Calculated properties

formula, space group, system, theory, remark, result
Cr3Ge, Pm-3n, +0.5% uniaxial strain along [111], AM05, -, density of states within about 0.2 eV of the Fermi energy 0.748 states/eV per atom; strain energy 0.309 meV/atom; stress along the uniaxial loading direction (positive for tension) 1.736 GPa
Pd6In2BiSb, P-6m2, on the lattice of Ni6In2BiSb, PBEsol, -, density of states within about 0.2 eV of the Fermi energy 0.366 states/eV per atom
Hg2ZnSb2, P3m1, +1% biaxial strain in the (0001) plane, HSE06, -, density of states within about 0.2 eV of the Fermi energy 0.316 states/eV per atom
AlAuB4, P6/mmm, at 6 GPa, WC+SOC, -, density of states within about 0.2 eV of the Fermi energy 0.136 states/eV per atom
RuPdP, F-43m, -, LDA, -, density of states within about 0.2 eV of the Fermi energy 0.400 states/eV per atom; average v_F 7.111 10⁵ m/s
Ni2GeSi, Pmc21, -, r2SCAN, doubtful, density of states within about 0.2 eV of the Fermi energy 0.250 states/eV per atom
TiCuPtAl, F-43m, -, LDA, -, density of states within about 0.2 eV of the Fermi energy 0.423 states/eV per atom; average v_F 2.622 10⁵ m/s
PtTa2S4Se2, C2/m, at 1.5 GPa, r2SCAN+D3(BJ), -, density of states within about 0.2 eV of the Fermi energy 0.141 states/eV per atom
Ni5In3, Cmmm, +0.8% biaxial strain in the (010) plane, HSE06, "doubtful: the k-mesh, or the interpolation on it, may be too coarse", density of states within about 0.2 eV of the Fermi energy 0.407 states/eV per atom
NiPtBi3, P21/m, -0.75% uniaxial strain along [001], r2SCAN+rVV10, -, density of states within about 0.2 eV of the Fermi energy 0.501 states/eV per atom
W2N3, P63/mmc, -, rVV10, -, density of states within about 0.2 eV of the Fermi energy 0.405 states/eV per atom
CdHg2ZnTe4, R3m, -, LDA, -, density of states within about 0.2 eV of the Fermi energy 0.489 states/eV per atom
FeCoPd6, P4/mmm, -2.25% biaxial strain in the (001) plane, HSE03, -, density of states within about 0.2 eV of the Fermi energy 0.517 states/eV per atom; spin polarization P close to the Fermi level -54.19 %; maximum spin magnetic moment on a single atom 3.752 Bohr magnetons
Mn3Au5, Cmmm, at 6 GPa, SOGGA, -, density of states within about 0.2 eV of the Fermi energy 0.511 states/eV per atom; spin polarization P close to the Fermi level -36.20 %; maximum spin magnetic moment on a single atom 3.926 Bohr magnetons
NbWRuCo5, Pmm2, -, PBEsol, "doubtful: the average over energy may be far from the value at the Fermi level itself, and can even change the other way", density of states within about 0.2 eV of the Fermi energy 0.904 states/eV per atom
Pb2CdNSb, P4/mmm, -, r2SCAN, -, density of states within about 0.2 eV of the Fermi energy 0.227 states/eV per atom
YRh2B2C, I4/mmm, at 20 GPa, r2SCAN, -, density of states within about 0.2 eV of the Fermi energy 0.300 states/eV per atom
Ag2MnI6, Fm-3m, -, MS1, -, density of states within about 0.2 eV of the Fermi energy 0.210 states/eV per atom; spin polarization P close to the Fermi level 2.42 %; maximum spin magnetic moment on a single atom 3.287 Bohr magnetons
rock-salt ZnS, Fm-3m, "-2.4% biaxial strain in the (001) plane, other dimensions held", LDA, -, density of states within about 0.2 eV of the Fermi energy 0.225 states/eV per atom; average v_F 4.109 10⁵ m/s; strain energy 15.94 meV/atom; average in-plane stress (tensile positive) -6.994 GPa
Y8ON, C2, -1.5% biaxial strain in the (010) plane, PBEsol, -, density of states within about 0.2 eV of the Fermi energy 1.162 states/eV per atom; strain energy 2.382 meV/atom; average in-plane stress (tensile positive) -0.957 GPa
Ag6ZnGa, P-6m2, at 6 GPa, BLYP, "doubtful: the k-mesh, or the interpolation on it, may be too coarse", density of states within about 0.2 eV of the Fermi energy 0.279 states/eV per atom
CoAg4Cu3, P3m1, -1.5% biaxial strain in the (10-10) plane, PBEsol, -, density of states within about 0.2 eV of the Fermi energy 0.503 states/eV per atom; spin polarization P close to the Fermi level -42.24 %; maximum spin magnetic moment on a single atom 1.754 Bohr magnetons; strain energy 3.758 meV/atom; average in-plane stress (tensile positive) -2.926 GPa
TiAg2Pt, P4/mmm, -, PBEsol+SOC, -, density of states within about 0.2 eV of the Fermi energy 1.072 states/eV per atom; maximum spin magnetic moment on a single atom 0.663 Bohr magnetons; maximum absolute local orbital moment 0.023 Bohr magnetons
Mn4NiAl5, P4/mmm, -, r2SCAN, -, density of states within about 0.2 eV of the Fermi energy 0.448 states/eV per atom; spin polarization P close to the Fermi level -24.91 %; maximum spin magnetic moment on a single atom 2.636 Bohr magnetons
C2GeSi, R3m, -1% biaxial strain in the (0001) plane, GFN1-xTB (tight binding), -, density of states within about 0.2 eV of the Fermi energy 0.282 states/eV per atom
PuZn2, P6/mmm, -, rev-vdW-DF2, -, density of states within about 0.2 eV of the Fermi energy 1.674 states/eV per atom; average v_F 1.509 10⁵ m/s; spin polarization P close to the Fermi level 69.72 %; maximum spin magnetic moment on a single atom 5.276 Bohr magnetons
CrRuTe, Cmcm, at 4 GPa, LDA, -, density of states within about 0.2 eV of the Fermi energy 1.041 states/eV per atom
CsMnOSe, P4/nmm, -, r2SCAN+rVV10, not the ground state, density of states within about 0.2 eV of the Fermi energy 0.845 states/eV per atom; spin polarization P close to the Fermi level 99.79 %; maximum spin magnetic moment on a single atom 4.179 Bohr magnetons
Sr2Cu3O5, Immm, -0.75% biaxial strain in the (001) plane, PBEsol, -, density of states within about 0.2 eV of the Fermi energy 0.491 states/eV per atom; average in-plane stress (tensile positive) -1.540 GPa
Cu3Au2AgPb2, Amm2, -, PBEsol, -, density of states within about 0.2 eV of the Fermi energy 0.316 states/eV per atom
LaSc4Ga5, P4/mmm, -, BEEF-vdW, -, density of states within about 0.2 eV of the Fermi energy 0.512 states/eV per atom
Cu6GaSb, Pmm2, -, r2SCAN+D3(BJ), -, density of states within about 0.2 eV of the Fermi energy 0.259 states/eV per atom